{"compound": "the reaction SiCl3I* → SiCl2I* + Cl* on Si/Ti-terminated C54-TiSi2(131) (axes a < b < c)", "method": "rev-vdW-DF2", "remark": "not checked against measurements; an adsorbate has partly split", "ΔE_rxn (species adsorbed separately) [eV]": -1.46}
{"compound": "GaSb-I", "system": "vanadium at the gallium position, net spin moment: 2 μB for charge 0, 3 μB for charge -1", "method": "DD-r2SCAN", "(0/−) level relative to the valence band maximum [eV]": 0.57, "(0/−) level's depth below the conduction band minimum [eV]": 0.14}
{"compound": "amorphous In-Zn mixed oxide with a molar In-to-Zn ratio of 1:1", "system": "Zn atom (bonded to 4 O; to 5 O without the defect; 2.46 Å from the defect) at an O vacancy (charge +2; the missing O was bonded to 2 In and 2 Zn; nearest metals In at 2.2 Å, Zn at 2.3 Å, Zn at 2.5 Å, In at 2.7 Å and Zn at 2.9 Å)", "method": "r2SCAN", "remark": "such values missed their lab check; a learned potential made the glass; includes a lasting rearrangement of the glass", "⁶⁷Zn quadrupole coupling constant (C_Q) [MHz]": 40.8, "asymmetry η_Q of the quadrupole coupling tensor": 0.42}
{"compound": "ordered ZnSe₀.₂₅S₀.₇₅", "space_group": "P4̄3m, #215", "system": "titanium interstitial, ordered structure, atoms exchanged with the bulk elements", "method": "HSE06", "remark": "a lower state may be missing; a hybrid suits this metal reservoir poorly; not checked against measurements", "formation energy ΔE_f with the Fermi level at the center of the bandgap [eV]": 0.91, "favored charge state for the Fermi level at the gap center [e]": 2, "defect formation energy ΔH_D,q (q = +3, E_F = E_V) [eV]": -2.42, "defect formation energy ΔH_D,q (q = +2, E_F = E_V) [eV]": -2.12, "defect formation energy ΔH_D,q (q = +1, E_F = E_V) [eV]": -0.24}
{"compound": "Hf at the Mo/TiN coincidence phase boundary, (110) plane of Mo against the Ti-terminated (111) plane of TiN", "system": "areal solute density 1/0.98 nm⁻², commensurate 14:13 surface cells, θ = 0.8°, ε(TiN) = 0.2%, -2.7%", "method": "r2SCAN", "remark": "not checked against measurements; an idealized interface, with no sites tried inside the TiN", "impurity segregation energy from substitutional solution in bulk molybdenum, energetically most favourable site (negative if bound) [eV]": 0.16}
{"compound": "Pt on 1L 1T-PtSe₂ (one adsorbed atom)", "method": "transition-state theory on r2SCAN+rVV10", "remark": "this method missed its lab check on barriers", "surface-diffusion hop rate per path, lowest-barrier direction, 25 °C [s⁻¹]": 3.8e+10}
{"compound": "BAs", "space_group": "F-43m", "system": "P on B's site at the B core of the 90° Shockley partial, Burgers vector 1/6⟨112⟩, line along ⟨110⟩, glide plane (111), core structure: glide set, with the double-period reconstruction, one defect per 13.5 Å of line", "method": "r2SCAN", "d_min(P–X) in bulk, X = any neighboring atom, charge state +2 [Å]": 2.29, "Löwdin charge of P in the bulk, charge state +2 [e]": 0.20}
{"compound": "hexagonal La₂O₃", "system": "zinc at the lanthanum position, charge 0, spin 1/2, about Cs symmetry, nucleus: O with 1 Zn at 2.01 Å and 3 La at 2.43 to 2.53 Å, 3.11 Å from the atom with the most spin, mean of 2 alike", "method": "HSE06", "remark": "a lower, rearranged state exists", "isotropic ¹⁷O HFCC [MHz]": -3.43, "¹⁷O anisotropic HFCC A_aniso (A∥ = A_iso + 2A_aniso) [MHz]": -4.97, "¹⁷O quadrupole coupling constant [MHz]": -2.82, "asymmetry of the EFG tensor": 0.45, "integrated spin magnetization in the atom's Voronoi volume [electrons]": 0.027, "net s-electron spin within the atom's projector augmented-wave sphere [electrons]": 0.001}
{"compound": "CH₃CC adsorbed on the Ru/Si-terminated (110) facet of RuSi with CsCl-type structure at an Si precoverage of 14.4 per nm²", "system": "0.97 nm² surface supercell", "method": "rev-vdW-DF2", "net Bader charge of the adsorbate [e]": -3.06, "Δφ on adsorption [eV]": -0.22, "highest harmonic wavenumber of the adsorbate [1/cm]": 2985}
{"compound": "interstitial H near the interface of Al2O3 on Ge(001)", "system": "1.8 Å into the amorphous Al2O3 from interface 1, the upper (001) face of Ge against Al2O3, bonded to 1 O at charge +1, bonded to 1 O at charge -1, Fermi level at the VBM of Ge, against H2 molecules", "method": "r2SCAN", "remark": "one site in one model; the H stays a proton, with its electrons on the stack's own atoms; not checked against measurements", "formation energy for a defect charge of -1 [eV]": 0.03}
{"compound": "polar orthorhombic (Pca21) HfO2 with Ba on 6.25% of the cation sites and compensating vacancies on 3.12% of the O sites", "system": "(111) film at -2% biaxial strain, one quasi-random Hf30Ba2O62 cell", "method": "LDA", "remark": "not checked against measurements", "a lattice parameter [Å]": 5.187, "unit-cell dimension along the b axis [Å]": 4.931, "lattice parameter c [Å]": 5.015}
{"compound": "Si-I", "system": "substitutional sulfur paired with a chlorine interstitial, lowest-energy structure taken separately for each charge", "method": "DD-r2SCAN", "minimum principal component of the elastic dipole tensor for q = 0 (positive = expansive) [eV]": 4.6, "intermediate eigenvalue of the elastic dipole tensor in charge state 0 (positive for lattice expansion) [eV]": 9.2, "elastic dipole tensor, max. principal value (q = 0, > 0 for expansion) [eV]": 25.6}
{"compound": "the gas-phase reaction MoH2Cp2 + cyclo[CH2SiH2CH2SiH2] → MoH(CH2SiH2CH2SiH3)Cp2", "system": "second reactant: a molecular model of a carbosilane ring of two Si; surface modeled: a low-k organosilicate", "method": "r2SCAN-D4//ωB97X-D3(BJ)", "remark": "not checked against measurements", "enthalpy change from reactants to products at 298 K [kJ mol⁻¹]": -18.5}
{"compound": "nonpolar orthorhombic Pbcn polymorph of HfO₂ at an Gd cation fraction of 6.25% and a compensating O-vacancy site fraction of 1.56%", "system": "-3% biaxial strain relative to the polar phase's (001) plane, lowest-energy orientation for this phase, one Hf₃₀Gd₂O₆₃ SQS cell", "method": "r2SCAN+rVV10", "Q_Bader(Gd), mean [e]": 2.21, "Q_Bader(Hf), mean [e]": 2.72, "Q_Bader(O), mean [e]": -1.37}
{"compound": "hydroxylated α-Al2O3(0001), with 5.1 terminal OH and 5.1 bridging OH per nm²", "system": "surface O atom (bonded to 3 Al; accepting an H bond from O; 2.3 Å below the adsorbate-free surface's top heavy atom) beside intact adsorbed acetic acid, coverage 0.73 per nm²", "method": "HSE06 ΔSCF on r2SCAN+rVV10 geometries", "remark": "a bond of the surface opens", "E_B(O 1s) (adsorbate-free surface E_vac = 0, calibrated to one experimental line) [eV]": 536.37, "ΔBE(O 1s) vs. the substrate peak [eV]": -0.11}
{"compound": "Ta", "space_group": "Im3̄m, #229", "system": "Ni randomly substituted for Ta, N_defects/N_sites = 12.0/100", "method": "LDA on PBEsol geometries", "N(E_F) [states/(eV atom)]": 1.0}
{"compound": "bare θ-TaN(0001), Ta termination", "system": "ordered monolayer of the phosphonic acid C18H39O3P (R-PO(OH)2 → RPO3H* + ½ H2, R = octadecyl), areal density 4.48 nm⁻², 1-molecule supercell", "method": "rev-vdW-DF2", "remark": "not checked against measurements; the uncoated surface has a lower, rebuilt form", "SAM formation energy per molecule vs the unfunctionalized surface and gas-phase precursor (negative if exothermic) [eV]": -4.56, "areal reaction energy ΔE/A (uncoated surface and gas as reference, ΔE < 0 favorable) [eV/nm²]": -20.5}
{"compound": "anatase TiO2", "space_group": "I41/amd", "system": "Al on Ti's site next to N on O's site, charge +1, C1 but nearly Cs symmetry, atom: the defect's N, with 1 O, 1 Al and 1 Ti as neighbours", "method": "r2SCAN", "largest principal self-force constant with all other atoms frozen [eV/Å²]": 39.1, "second-largest eigenvalue of the single-atom Hessian (all other atoms frozen) [eV/Å²]": 25.1, "on-site force constant along the softest direction (all other atoms fixed) [eV/Å²]": 4.52}
{"compound": "ordered Sc₀.₁₂₅Al₀.₈₇₅N", "space_group": "Cm, #8", "system": "lithium at the scandium position, ordered phase of the alloy", "method": "DD-RSH-CAM", "closest lithium–nitrogen distance, charge state 0 [Å]": 1.90, "Li displacement from the ideal lattice site, charge state 0 [Å]": 0.11, "closest lithium–nitrogen distance, charge state -1 [Å]": 1.93, "Li displacement from the ideal lattice site, charge state -1 [Å]": 0.16, "closest lithium–nitrogen distance, charge state -2 [Å]": 2.00, "Li displacement from the ideal lattice site, charge state -2 [Å]": 0.05}
{"compound": "aqueous Si-Cl bond breaking on post-halogen-etch Si (Si(SiH₃)₃-Cl cluster) with HF as the attacking species", "system": "6 additional explicit H₂O, etchant at 1 mol L⁻¹, associative reaction path", "method": "ωB97M-V/C-PCM//B3LYP-D4", "remark": "this method missed its lab check; no saddle was found, so a constrained structure stands in for it", "G(TS1) − G(separated reactants) for Si–F formation at 25 °C [kJ mol⁻¹]": 37.6, "ΔG of TS2 vs. separated reactants (Si–Cl cleavage, 25 °C) [kJ mol⁻¹]": 10.6}
{"compound": "clean AlN(101̄0) surface", "system": "W atom (in C10H24N3W; bonded to 3 N, and to 3 N and Al of the surface) of reacted W(NtBu)2(NMe2)2 (split into C10H24N3W (on Al and N) and C2H6N (on Al)), areal coverage of 0.59 per square nanometer", "method": "r2SCAN ΔSCF on r2SCAN+rVV10 geometries", "remark": "not checked against measurements; other products may be lower; less sure, as electrons probably drifted into a level that the hole pulls down; less sure for a transition metal in a compound", "core-level W 4f7/2 binding-energy shift (relative to W bonded to 4 N in gaseous W(NtBu)2(NMe2)2) [eV]": 0.84, "final-state (screening) part of the W 4f7/2 shift (relative to W bonded to 4 N in gaseous W(NtBu)2(NMe2)2) [eV]": -1.26}
{"compound": "ligand redistribution InH₂F(g) + AlH₃(g) → InH₃(g) + AlH₂F(g)", "method": "r2SCAN-D4//ωB97X-D3(BJ)", "remark": "not checked against measurements", "enthalpy change from reactants to products at 298 K [kJ mol⁻¹]": -108.4}
{"compound": "α-SnO", "space_group": "P4/nmm", "system": "F on O's site next to a vacancy of Sn, charge -1", "method": "r2SCAN", "mean Bader charge on 2 O atoms at 2.4 Å from the defect centre [e]": -1.28, "mean Bader charge on 2 Sn atoms at 2.8 Å from the defect centre [e]": 1.33, "Bader effective charge of an individual Sn atom at a distance of 3.0 Å from the defect center [e]": 1.33, "Bader effective charge of an individual O atom at a distance of 3.1 Å from the defect center [e]": -1.28, "mean Bader charge on 2 O atoms at 3.4 Å from the defect centre [e]": -1.31, "mean Bader charge on 3 Sn atoms at 3.8 Å from the defect centre [e]": 1.32}
{"compound": "diamond-cubic Ge", "space_group": "Fd3̄m, #227", "system": "indium-vacancy complex, net spin moment: 1 μB for charge 0, 0 μB for charge -1", "method": "HSE06", "remark": "it has rearranged away from the named sites; a lower electronic state was found; the spin is unsure; depends on the cell's size; such energies were too low in their lab check", "vertical optical emission energy, conduction band to defect, charge 0 before capture [eV]": 0.64, "vertical optical transition energy for electron ionization at q = -1 [eV]": 0.68, "E_em for hole capture at q = -1 (vertical, if radiative) [eV]": 0.11, "vertical hole photoionization energy of the defect in charge state 0 [eV]": 0.15}
{"compound": "TaC", "space_group": "Fm-3m", "system": "Na migration by the vacancy mechanism, on Ta's site, paired with a vacancy of Ta", "method": "PBEsol on r2SCAN geometries", "remark": "the same calculation in r2SCAN missed its lab check", "activation energy of diffusion at a fixed vacancy concentration [eV]": 5.69}
{"compound": "the reaction ZrCpCl3* + H* → ZrCpCl2* + HCl* on Si-terminated ZrSi2(021) (axes c < a < b)", "method": "harmonic transition-state theory on r2SCAN+rVV10//rev-vdW-DF2", "remark": "the same calculation in rev-vdW-DF2 missed its lab check on barriers; the barrier may be too low, as DFT didn't follow the whole path", "log10 k_fwd (s⁻¹ per site, unit coverages) at 200 °C": -8.2, "log10 k_fwd (s⁻¹ per site, unit coverages) at 300 °C": -4.5, "log10 k_fwd (s⁻¹ per site, unit coverages) at 400 °C": -1.8, "common logarithm of the rate constant of the back reaction in s⁻¹ per site, at 300 °C and unit coverages": 4.4}
{"compound": "BaZrO3", "space_group": "Pm-3m", "system": "cleavage on the (100) plane, cubic perovskite structure, cut between atomic planes 2.10 Å apart, with Zr and O outermost on one side and Ba and O on the other", "method": "HSE06 on r2SCAN geometries", "remark": "not checked against measurements; may depend on the slab's thickness", "relaxed work of separation W_sep in the 1×1 surface cell (both surfaces combined) [J/m^2]": 2.16}
{"compound": "baddeleyite-type HfO₂", "system": "bismuth at the hafnium position, charge 0, spin 1/2, about C1 symmetry, nucleus: O with 3 Hf at 2.11 to 2.24 Å and 1 Bi at 2.33 Å, 2.33 Å from the atom with the most spin", "method": "HSE06", "remark": "this charge is never the stable one", "isotropic ¹⁷O HFCC [MHz]": -30.8, "¹⁷O anisotropic HFCC A_aniso (A∥ = A_iso + 2A_aniso) [MHz]": -10.7, "¹⁷O quadrupole coupling constant [MHz]": -1.96, "asymmetry of the EFG tensor": 0.20, "integrated spin magnetization in the atom's Voronoi volume [electrons]": 0.067, "net s-electron spin within the atom's projector augmented-wave sphere [electrons]": 0.004}
{"compound": "3R-MoS₂", "space_group": "R3m, #160", "system": "palladium at the molybdenum position", "method": "r2SCAN+rVV10 with HSE06 band edges", "remark": "less sure for a partly filled d or f shell; a charge may not be stable; a lower state may be missing", "(−/2−) level relative to the valence band maximum [eV]": 1.28, "(−/2−) level's depth below the conduction band minimum [eV]": 0.14}
{"compound": "clean Ti(0001)", "system": "ordered monolayer of the phosphonic acid C8H19O3P (R-PO(OH)2 → RPO3H* + ½ H2, R = octyl), areal density 4.49 nm⁻², 1-molecule supercell", "method": "BEEF-vdW on rev-vdW-DF2 geometries", "remark": "this kind of calculation missed its lab check; r2SCAN+rVV10's magnetism here may be an artefact; such changes were mostly too negative; without spin, though the layer may be magnetic", "work function shift ΔΦ on coating [eV]": -2.05}
{"compound": "Mg3CdTe4", "space_group": "P-43m", "system": "S on Te's site, an ordered alloy", "method": "HSE06", "sole stable charge state [e]": 0.00}
{"compound": "Si dangling bond (backed by three O) after Cl addition, near the SiO₂/Si(001) interface (model 2)", "system": "2.6 Å into the a-SiO₂ from interface 1", "method": "HISS", "remark": "one site in one model; the site was built around H, so may be tight; a lower structure may be missing; not checked against measurements", "ΔE_rxn for passivation (ref. molecular Cl₂, E_F at Si midgap, neg. = exothermic) [eV]": -3.42, "energy of the passivation reaction consuming HCl and liberating 1/2 H₂, for a Fermi level in the middle of the Si gap (negative values exothermic) [eV]": -2.40}